DFT results

LDA on r2SCAN+rVV10 geometries predicts that a slab model of the orthorhombic Pca21 HfO2 (111) surface (free-standing, 6 cation layers) (polar axis c, 1×2 cell, with 2 × (OH⁻ added on the positive face and H⁺ added on the negative face), doped with 2 Y for Hf and 1 O vacancy per 90 Å² cell, dopants in the outermost cation layer at the polarization's negative face) (remark: not checked against measurements) has a solution energy relative to bixbyite Y2O3 and monoclinic HfO2 of -0.682 eV per Y.